r2SCAN gives orthorhombic bismuth indate (space group Pnma) a formation energy of -1.5 eV per atom.